Simulation summary

bare W(110), reaction C6H9* + H2O → hexyne + OH* at a full inhibitor layer of 3-hexyne (bound by hexyne → C6H9* + ½ H2; 3.4 per nm²), 1.48 nm² cell, gas at 10 Pa by transition-state theory on rev-vdW-DF2//r2SCAN+rVV10 (remark: r2SCAN+rVV10 missed its lab check on layers' densities and losses) => Arrhenius activation energy for reaction from the adsorbed state (250 °C) 0.07 eV, log10 of the first-order rate constant for reaction of the adsorbed species, in s⁻¹, at 250 °C 11.7, decadic logarithm of the reverse reaction rate constant, k in s⁻¹, at 250 °C 5.0, Arrhenius-form activation energy for release of the gaseous product from the surface at 250 °C 3.05 eV, log10 of the first-order rate constant for desorption of the gaseous product in s⁻¹ at 250 °C -9.0, log10 of the reaction probability per surface collision at 250 °C -17.3
InGaZnO$_4$ (amorphous, low density, 5.53 g/cm³), O atom (bonded to 1 In, 2 Ga and 1 Zn; 3.76 Å from the defect) at an O vacancy holding one H (charge +1; as H on metal; the missing O was bonded to 1 Ga and 3 Zn; nearest metals Ga at 1.9 Å, Zn at 2.1 Å, Zn at 2.7 Å, Zn at 3.3 Å and Zn at 3.4 Å) by LAK on r2SCAN geometries (remark: such values missed their lab check; a learned potential made the glass) => electric quadrupole coupling constant C_Q of the O-17 nucleus -2.78 MHz
Bi-substituted SiGe (F-43m, 0.926% Bi occupancy on the Si site, 2.2×10²⁰ cm⁻³), atomically ordered alloy, neutral dopants on a regular lattice, r2SCAN cell of the dopant-free crystal, SOC off by TASK on r2SCAN geometries (remark: the same calculation in HSE06 missed its lab check) => electron optical mass (pristine host, rigid-band model, same carrier concentration) 0.306 m_e, rigid-band unscreened plasma energy of the pristine host at equal electron density 0.988 eV
gas-phase reaction RuCpCl(CO)2 → RuCp(CO)2 + Cl by PBE0-D3(BJ) => d(Ru-Cl) to the leaving ligand in the reactant 2.374 Å, total Wiberg-Mayer bond order to the leaving ligand 0.53, relaxed force constant of the dissociating bond 181 N/m, sum of Bader atomic charges over the leaving ligand in the reactant -0.56 e, vertical electronic dissociation energy (unrelaxed fragments) 336 kJ/mol